{"compound": "AlInTe2", "space_group": "P4/mmm", "method": "RPA@r2SCAN", "ΔH_mix relative to InTe (Fm3̄m) and AlTe (Fm3̄m) [meV atom⁻¹]": 40.54}